DFT results

Formula, Space group, System, Functional, Theoretical bandgap energy [eV]
C22H14N2, P2_1/c, pressure: 4.5 GPa, non-SCC DFTB+LJ (tight binding), 2.38